Simulation summary

At the r²SCAN+U level, CoMoO3(SeO3)·H2O (#2) shows a maximum magnetic moment on an individual atom of 2.62 μ_B, a spontaneous magnetization of 0.00 T and a ferromagnetic stabilization energy relative to the lowest competing magnetic order of -3 meV per magnetic atom.

At the r²SCAN level, MnNi2Al3 (Cmmm) (remark: the magnetic order is undecided) shows a maximum magnetic moment on an individual atom of 3.07 μ_B, a spontaneous magnetization of 0.53 T, a modulus of the electron spin polarization P(EF) of 28 % and a ferromagnetic stabilization energy relative to the lowest competing magnetic order of 1 meV per magnetic atom.

At the LAK level, K2LiVSi2 (#115) (remark: the magnetic order is undecided) shows a maximum magnetic moment on an individual atom of 1.19 μ_B, a spontaneous magnetization of 0.00 T, a modulus of the electron spin polarization P(EF) of 0.00 % and a ferromagnetic stabilization energy relative to the lowest competing magnetic order of -5 meV per magnetic atom.

According to r²SCAN+U, PbBiMnO4 (#14) has a maximum magnetic moment on an individual atom of 3.36 μ_B, a spontaneous magnetization of 0.00 T and a ferromagnetic stabilization energy relative to the lowest competing magnetic order of -32.5 meV per magnetic atom.

At the r²SCAN level, SrPbLa2Ni2Ru2O12 (#1) shows a maximum magnetic moment on an individual atom of 1.61 μ_B and a ferromagnetic stabilization energy relative to the lowest competing magnetic order of -30 meV per magnetic atom.

At the r²SCAN+U level, Ba2SrCoO4(O2) (#2) shows a maximum magnetic moment on an individual atom of 2.94 μ_B, a spontaneous magnetization of 0.00 T and a ferromagnetic stabilization energy relative to the lowest competing magnetic order of -5 meV per magnetic atom.

At the r²SCAN+U level, FeNbO4 (P212121) shows a maximum magnetic moment on an individual atom of 3.90 μ_B, a spontaneous magnetization of 0.00 T and a ferromagnetic stabilization energy relative to the lowest competing magnetic order of -127.1 meV per magnetic atom.

At the r²SCAN level, Ti3ReO8 (#10) shows a maximum magnetic moment on an individual atom of 0.84 μ_B, a spontaneous magnetization of 0.00 T and a ferromagnetic stabilization energy relative to the lowest competing magnetic order of -167 meV per magnetic atom.

According to r²SCAN+U, FeRhO3 (#12) has a maximum magnetic moment on an individual atom of 3.65 μ_B, a spontaneous magnetization of 0.00 T and a ferromagnetic stabilization energy relative to the lowest competing magnetic order of -191 meV per magnetic atom.

At the r²SCAN level, LiMnAu (#129) shows a maximum magnetic moment on an individual atom of 4.02 μ_B, a spontaneous magnetization of 0.00 T, a modulus of the electron spin polarization P(EF) of 0.00 % and a ferromagnetic stabilization energy relative to the lowest competing magnetic order of -213 meV per magnetic atom.

According to r²SCAN, Ti3Cr2Ge3 (#193) has a maximum magnetic moment on an individual atom of 2.58 μ_B, a spontaneous magnetization of 0.00 T, a modulus of the electron spin polarization P(EF) of 0.00 % and a ferromagnetic stabilization energy relative to the lowest competing magnetic order of -210 meV per magnetic atom.

According to r²SCAN, Zr4Nb3VC4N4 (#99) has a maximum magnetic moment on an individual atom of 1.26 μ_B, a spontaneous magnetization of 0.00 T, a modulus of the electron spin polarization P(EF) of 0.00 % and a ferromagnetic stabilization energy relative to the lowest competing magnetic order of -98 meV per magnetic atom.

According to revTPSS, Fe3Si (#223) has a maximum magnetic moment on an individual atom of 2.19 μ_B, a spontaneous magnetization of 1.72 T, a modulus of the electron spin polarization P(EF) of 10 % and a ferromagnetic stabilization energy relative to the lowest competing magnetic order of 131 meV per magnetic atom. Measurements on Fe3Si (Cu2MnAl type, Fm-3m) find an ordered moment of 2.15 μB (for Fe, Fe II site). Measurements on Fe3Si (Fm-3m) find a saturation magnetisation of 1.24 T.

According to r²SCAN, Ti5Pb3 (#63) has a maximum magnetic moment on an individual atom of 0.76 μ_B, a spontaneous magnetization of 0.00 T, a modulus of the electron spin polarization P(EF) of 0.00 % and a ferromagnetic stabilization energy relative to the lowest competing magnetic order of -28 meV per magnetic atom.

At the r²SCAN level, Mn2AlHfSiN5 (#4) shows a maximum magnetic moment on an individual atom of 3.84 μ_B, a spontaneous magnetization of 0.00 T and a ferromagnetic stabilization energy relative to the lowest competing magnetic order of -185 meV per magnetic atom.

At the r²SCAN+U level, Mo2P4O15 (P21) shows a maximum magnetic moment on an individual atom of 0.43 μ_B, a spontaneous magnetization of 0.00 T and a ferromagnetic stabilization energy relative to the lowest competing magnetic order of -2 meV per magnetic atom.

According to r²SCAN+U, Li2VO3 (#12) has a maximum magnetic moment on an individual atom of 0.71 μ_B, a spontaneous magnetization of 0.00 T and a ferromagnetic stabilization energy relative to the lowest competing magnetic order of -11 meV per magnetic atom.

At the r²SCAN+rVV10 level, TcI3 (#59) shows a maximum magnetic moment on an individual atom of 1.17 μ_B, a spontaneous magnetization of 0.00 T and a ferromagnetic stabilization energy relative to the lowest competing magnetic order of -74 meV per magnetic atom.

At the r²SCAN+U level, Lu2CuMnO6 (#14) shows a maximum magnetic moment on an individual atom of 2.61 μ_B, a spontaneous magnetization of 0.00 T and a ferromagnetic stabilization energy relative to the lowest competing magnetic order of -4 meV per magnetic atom.

According to r²SCAN+U, SrMnO2 (#166) has a maximum magnetic moment on an individual atom of 4.35 μ_B, a spontaneous magnetization of 0.00 T and a ferromagnetic stabilization energy relative to the lowest competing magnetic order of -2.3 meV per magnetic atom.

According to r²SCAN, Ni2Be (#139) (remark: the magnetic order is undecided) has a maximum magnetic moment on an individual atom of 0.19 μ_B, a spontaneous magnetization of 0.00 T, a modulus of the electron spin polarization P(EF) of 0.00 % and a ferromagnetic stabilization energy relative to the lowest competing magnetic order of -1 meV per magnetic atom.

According to HSE, BiCu2O2(PO4) (#62) has a maximum magnetic moment on an individual atom of 0.75 μ_B, a spontaneous magnetization of 0.00 T and a ferromagnetic stabilization energy relative to the lowest competing magnetic order of -10 meV per magnetic atom.

At the r²SCAN+rVV10 level, La8Sn4O3 (Pmm2) (remark: the magnetic order is undecided) shows a maximum magnetic moment on an individual atom of 0.07 μ_B, a spontaneous magnetization of 0.02 T and a modulus of the electron spin polarization P(EF) of 33 %.

At the r²SCAN+U level, Fe2VO5 (#15) shows a maximum magnetic moment on an individual atom of 3.86 μ_B, a spontaneous magnetization of 0.00 T and a ferromagnetic stabilization energy relative to the lowest competing magnetic order of -101 meV per magnetic atom.

According to r²SCAN, PtRh3O7 (#2) has a maximum magnetic moment on an individual atom of 0.23 μ_B, a spontaneous magnetization of 0.00 T and a ferromagnetic stabilization energy relative to the lowest competing magnetic order of -6 meV per magnetic atom.

At the r²SCAN+U level, Ba2Mn2TiSi2O9(PO4) (P-1) (remark: the magnetic order is undecided) shows a maximum magnetic moment on an individual atom of 4.06 μ_B, a spontaneous magnetization of 0.38 T and a ferromagnetic stabilization energy relative to the lowest competing magnetic order of 0.0 meV per magnetic atom.

At the r²SCANh level, Mn3ClF5 (Cm) shows a maximum magnetic moment on an individual atom of 4.24 μ_B, a spontaneous magnetization of 0.45 T and a ferromagnetic stabilization energy relative to the lowest competing magnetic order of -14 meV per magnetic atom.

According to r²SCAN+U, FeVO4 (#2) has a maximum magnetic moment on an individual atom of 3.91 μ_B, a spontaneous magnetization of 0.00 T and a ferromagnetic stabilization energy relative to the lowest competing magnetic order of -23 meV per magnetic atom.

According to r²SCAN, Fe4NiRh (#156) has a maximum magnetic moment on an individual atom of 3.17 μ_B, a spontaneous magnetization of 2.18 T, a modulus of the electron spin polarization P(EF) of 70 % and a ferromagnetic stabilization energy relative to the lowest competing magnetic order of 105 meV per magnetic atom.

At the r²SCAN+U+rVV10 level, LiMoOF4 (#85) shows a maximum magnetic moment on an individual atom of 0.44 μ_B, a spontaneous magnetization of 0.00 T and a ferromagnetic stabilization energy relative to the lowest competing magnetic order of -1 meV per magnetic atom.

According to GGA-PBEsol, Fe6Be3Ga2Si5 (#123) (remark: the magnetic order is undecided) has a maximum magnetic moment on an individual atom of 0.08 μ_B, a spontaneous magnetization of 0.01 T, a modulus of the electron spin polarization P(EF) of 34 % and a ferromagnetic stabilization energy relative to the lowest competing magnetic order of 0.0 meV per magnetic atom.

According to r²SCAN, MgV2N3 (#193) (remark: the magnetic order is undecided) has a maximum magnetic moment on an individual atom of 0.39 μ_B, a spontaneous magnetization of 0.01 T, a modulus of the electron spin polarization P(EF) of 58 % and a ferromagnetic stabilization energy relative to the lowest competing magnetic order of 0.0 meV per magnetic atom.